Task: estimate the PBEsol result for MgCa2PAs (010) (#36) (7.9 Å film).
Answer: electron affinity 2.3 eV

Q: What does r2SCAN+D3(BJ)-ATM give for the (11-20) surface of BaVRuO6 (P312) (10.2 Å film) (remark: not the ground state)?
A: The electron affinity is 4.8 eV.

Task: estimate the r2SCAN result for the (010) surface of Ca2NiWO6 (P21/c) (11.0 Å film).
Answer: electron affinity 3.9 eV

Q: What does PBEsol give for ZnLiKTe2 (100) (#12) (12.0 Å film)?
A: The electron affinity is 2.7 eV.